Within GGA-PBE, MoW (Cmmm) is found to have a V/N of 15.9 A^3/atom.

Sr₃Hf₂SnO₉ (P-3m1) (-1.6% (0001) biaxial strain) was studied in PET-OMAD-S (machine-learned potential), where its V/N equals 13.4 A^3/atom.